Calculated properties

Q: What does r²SCAN give for a Zn atom (bonded to 3 O and 1 H; to 4 O without the defect; 1.75 Å from the defect) at an O vacancy holding one H (charge +1; as H on metal; the missing O was bonded to 5 Zn; nearest metals Zn at 2.1 Å, Zn at 2.1 Å, Zn at 2.4 Å, Zn at 2.4 Å and Zn at 2.8 Å) in amorphous oxide of Ga and Zn in the atomic ratio 1:5 (remark: such values missed their lab check; a learned potential made the glass)?
A: The ⁶⁷Zn C_Q is 17.0 MHz and the electric field gradient asymmetry parameter is 0.17.

Q: What does HSE06 on r2SCAN geometries give for a Zn atom (bonded to 4 O; 2.35 Å from the defect) at interstitial H (charge -1; as a hydroxyl; nearest metals Zn at 2.3 Å, Zn at 2.5 Å, Ga at 2.6 Å, Ga at 2.6 Å and Zn at 2.7 Å) in amorphous In-Ga-Zn oxide (In:Ga:Zn = 1:3:6) (remark: such values missed their lab check; a learned potential made the glass; it may ionize in a larger cell; metals trap two of the electrons, and in HSE06 such forms are almost never as stable as charge +1)?
A: The ⁶⁷Zn C_Q is 26.8 MHz.

Task: estimate the r²SCAN result for a Zn atom (with a share of the trapped electrons; neighbours O at 1.96, 2.03 and 2.24 Å; nearest metal Zn at 2.52 Å; 1.94 Å from the defect) at an O vacancy holding one H (charge -1; as H on metal; the missing O was bonded to 1 In and 3 Zn; nearest metals Zn at 1.7 Å, Zn at 1.9 Å, In at 2.1 Å, Zn at 2.6 Å and Zn at 2.9 Å) in amorphous oxide of In and Zn in the atomic ratio 1:5 (remark: such values missed their lab check; a learned potential made the glass; it may ionize in a larger cell; metals trap two of the electrons, and in HSE06 such forms are almost never as stable as charge +1).
Answer: ⁶⁷Zn C_Q 18.2 MHz and electric field gradient asymmetry parameter 0.55

Q: What does HSE06 on r2SCAN geometries give for a Zn atom (bonded to 4 O; 3.27 Å from the defect) at interstitial H (charge -1; as H on metal; nearest metals Ga at 1.6 Å, Ga at 2.4 Å, Zn at 3.0 Å, Zn at 3.2 Å and Zn at 3.3 Å) in amorphous oxide of Ga and Zn in the atomic ratio 1:2 (remark: such values missed their lab check; a learned potential made the glass; usually not the lowest form at this charge; includes a lasting rearrangement of the glass; the sign means little, as η is near 1)?
A: The ⁶⁷Zn C_Q is -18.8 MHz.